Computed values

the reaction H2* + O* → OH* + H* on Ru(0001) precovered with 7.9 O per nm², 1.02 nm² cell
functional: rev-vdW-DF2
remark: not checked against measurements
reaction energy (each species adsorbed separately): -0.19 eV

MoHO2Cl* → MoO2Cl* + H* on Mo(110)
functional: optB88-vdW//rev-vdW-DF2
remark: this method puts whole depositions too far uphill
reaction energy (each species adsorbed separately): -0.23 eV